Calculated properties

Formula	Space group	System	Theory	Result
CuGeHf	#139	-	PBE	electronic DOS in a window of about ±0.2 eV centered on the Fermi energy 0.273 states/eV per atom
FeSe	P63/mmc	(10-10) surface, 12.9 Å film	LDA	electronic DOS in a window of about ±0.2 eV centered on the Fermi energy 1.176 states/eV per atom; spin polarization near EF -39.18 %; maximum atom-resolved spin moment 2.014 Bohr magnetons
ordered W0.5Mo0.5	#65	-	PBEsol	electronic DOS in a window of about ±0.2 eV centered on the Fermi energy 0.549 states/eV per atom; Fermi velocity averaged over the Fermi surface 7.607 10⁵ m/s
Zr3Al	P63/mmc	(0001) surface, 10.0 Å film	WC	electronic DOS in a window of about ±0.2 eV centered on the Fermi energy 1.519 states/eV per atom
MnP-type GeNi	-	-	WC	electronic DOS in a window of about ±0.2 eV centered on the Fermi energy 0.305 states/eV per atom
NiSi(001) slab	#59	t_film = 18.7 Å	r2SCAN	electronic DOS in a window of about ±0.2 eV centered on the Fermi energy 0.332 states/eV per atom
Mg3Ru2(001) slab	#213	t_film = 6.9 Å	PBE	electronic DOS in a window of about ±0.2 eV centered on the Fermi energy 0.500 states/eV per atom
B33 NiZr(001) slab	#63	t_film = 4.0 Å	PBE	electronic DOS in a window of about ±0.2 eV centered on the Fermi energy 1.101 states/eV per atom
FeCoNi	-	(001) film, about 12 Å thick (on the ordered crystal's own axes), with Ru for the outermost Fe	BLYP	electronic DOS in a window of about ±0.2 eV centered on the Fermi energy 1.285 states/eV per atom; spin polarization near EF -42.54 %; maximum atom-resolved spin moment 2.754 Bohr magnetons
PdPtTe2	#11	-	PBEsol	electronic DOS in a window of about ±0.2 eV centered on the Fermi energy 0.517 states/eV per atom
PtCoO2	R-3m	(11-20) surface, 7.0 Å film	PBEsol	electronic DOS in a window of about ±0.2 eV centered on the Fermi energy 0.551 states/eV per atom
AuCuSb2	P-3m1	(10-10) surface, 14.9 Å film	PBE	electronic DOS in a window of about ±0.2 eV centered on the Fermi energy 0.344 states/eV per atom
ordered W0.75Mo0.25Si2(010) slab	#71	t_film = 11.7 Å	PBEsol	electronic DOS in a window of about ±0.2 eV centered on the Fermi energy 0.483 states/eV per atom
ScPdZnAl	F-43m	(110) surface, 11.3 Å film	PW91	electronic DOS in a window of about ±0.2 eV centered on the Fermi energy 0.536 states/eV per atom
Ag3Pd(100) slab	#58	t_film = 7.5 Å	PBE	electronic DOS in a window of about ±0.2 eV centered on the Fermi energy 0.349 states/eV per atom
L10 MnGa	P4/mmm	(110) surface, 11.3 Å film	LDA	electronic DOS in a window of about ±0.2 eV centered on the Fermi energy 0.660 states/eV per atom; spin polarization near EF -20.95 %; maximum atom-resolved spin moment 3.428 Bohr magnetons
AuPd(11-20) slab	#166	t_film = 7.2 Å	PBE	electronic DOS in a window of about ±0.2 eV centered on the Fermi energy 0.768 states/eV per atom
TiPtSi2	P21/m	-	PBEsol	electronic DOS in a window of about ±0.2 eV centered on the Fermi energy 0.322 states/eV per atom
rhombohedral Sb(0001) slab	-	t_film = 14.7 Å	LDA (VWN)	electronic DOS in a window of about ±0.2 eV centered on the Fermi energy 0.118 states/eV per atom
ordered Zr0.5Ti0.5Si(010) slab	#26	t_film = 15.4 Å	PBEsol	electronic DOS in a window of about ±0.2 eV centered on the Fermi energy 0.624 states/eV per atom
IrNiSi2	#26	-	PW91	electronic DOS in a window of about ±0.2 eV centered on the Fermi energy 0.335 states/eV per atom
ZrN	P63/mmc	(10-10) surface, 5.5 Å film	PBE+rVV10L	electronic DOS in a window of about ±0.2 eV centered on the Fermi energy 0.309 states/eV per atom
Si4TiV(110) slab	#22	t_film = 4.0 Å	LDA	electronic DOS in a window of about ±0.2 eV centered on the Fermi energy 0.633 states/eV per atom
AuCuSn2(010) slab	#44	t_film = 10.5 Å	PBEsol	electronic DOS in a window of about ±0.2 eV centered on the Fermi energy 0.522 states/eV per atom